First-principles data

We ran r2SCAN+U on Li2O2V (P-3m1, #164) and found that its volumetric mass density is 3.68 g cm⁻³ and its formation energy with respect to competing phases is 67 meV/atom.
We ran r2SCAN+rVV10 on MgSe5Si2 (I-4m2, #119) and found that its volumetric mass density is 4.07 g cm⁻³, its formation energy with respect to competing phases is 149 meV/atom and its atomization energy per atom is 3.73 eV/atom.
In the lab, Mn2TiO4 (β, cubic spinel, Fd-3m) shows a density of 4.49 g/cm³ (X-ray density). When Mn2TiO4 (P-3m1) is calculated with r2SCAN+U, the volumetric mass density is 4.20 g cm⁻³ and the formation energy with respect to competing phases is 121 meV/atom.
We ran r2SCAN on Ga3O6Y (P21/c, #14) and found that its volumetric mass density is 6.18 g cm⁻³, its formation energy with respect to competing phases is 47 meV/atom and its atomization energy per atom is 5.50 eV/atom.
We ran r2SCAN on GaMn2 (I4/mmm, #139) and found that its volumetric mass density is 6.85 g cm⁻³, its formation energy with respect to competing phases is 51 meV/atom, its atomization energy per atom is 3.24 eV/atom and its density of states at the Fermi level is 0.82 per eV per atom.
We ran r2SCAN on GaIr2Mn4Pt (Imm2, #44) and found that its volumetric mass density is 12.72 g cm⁻³, its formation energy with respect to competing phases is 90 meV/atom, its atomization energy per atom is 4.89 eV/atom and its density of states at the Fermi level is 0.46 per eV per atom.
When BiRuO5 (P-1) is calculated with r2SCAN+rVV10, the volumetric mass density is 6.96 g cm⁻³, the formation energy with respect to competing phases is 71 meV/atom and the atomization energy per atom is 4.36 eV/atom.
When ORh2S2 (P2/c, #13) is calculated with r2SCAN+rVV10, the volumetric mass density is 6.96 g cm⁻³, the formation energy with respect to competing phases is 118 meV/atom and the atomization energy per atom is 4.77 eV/atom.
When CoCuSe2 (I-42d, #122) is calculated with r2SCAN+rVV10, the volumetric mass density is 5.83 g cm⁻³, the atomization energy per atom is 3.85 eV/atom and the density of states at the Fermi level is 0.633 per eV per atom.
When CoCuF3 (P-1, #2) is calculated with r2SCAN+U, the volumetric mass density is 5.12 g cm⁻³, the formation energy with respect to competing phases is 37 meV/atom and the density of states at the Fermi level is 0.03 per eV per atom.
We ran r2SCAN on FePdPt (P4mm, #99) and found that its volumetric mass density is 13.86 g cm⁻³, its formation energy with respect to competing phases is 17 meV/atom, its atomization energy per atom is 5.04 eV/atom and its density of states at the Fermi level is 0.70 per eV per atom.
In experiments on MgSe (phase not stated), the density is 4.21 g/cm³ and the cohesive energy is 662 kJ/mol (heats of formation). When wurtzite MgSe (P63mc, #186) is calculated with r2SCAN, the volumetric mass density is 3.26 g cm⁻³, the formation energy with respect to competing phases is -728 meV/atom and the atomization energy per atom is 3.59 eV/atom.